crystal & space group & system & theory & remark & top optical phonon [cm-1] \\
\hline
HfPbGe2O8 & Cmm2 & - & DFT (PBEsol) & without LO-TO splitting & 776 \\
tetragonal Tl2BiOF5 & I4mm, no. 107 & same cell size and shape as Cs2BiOF5 & DFT (PBEsol) & without LO-TO splitting & 658 \\